Computed values

CrOF (Pmn21) was studied in derived from the RPA on the spins' coupling (on r2SCAN+U's orbitals), where its RPA stabilization energy of the lowest antiferro- or ferrimagnetic order over FM equals 11 meV per magnetic atom.